Within r2SCAN, ZnBe₃O₄ (zinc beryllium oxide) in No. 121 is found to have a distance between the nearest beryllium and oxygen atoms of 1.65 Å and a distance between the nearest zinc and oxygen atoms of 1.92 Å. Within r2SCAN, CsNa₂Be₆(BO₃)₅ in No. 5 is found to have a distance between the nearest boron and oxygen atoms of 1.36 Å, a distance between the nearest beryllium and oxygen atoms of 1.53 Å, a distance between the nearest sodium and oxygen atoms of 2.36 Å and a distance between the nearest cesium and oxygen atoms of 3.21 Å. Within r²SCAN+rVV10, CsLuS₂ (cesium lutetium sulfide) in No. 166 is found to have a distance between the nearest lutetium and sulfur atoms of 2.71 Å and a distance between the nearest cesium and sulfur atoms of 3.44 Å. Within r²SCAN+rVV10, SrCaTeSe in R3m is found to have a distance between the nearest calcium and selenium atoms of 3.04 Å, a distance between the nearest strontium and selenium atoms of 3.13 Å and a distance between the nearest calcium and tellurium atoms of 3.15 Å.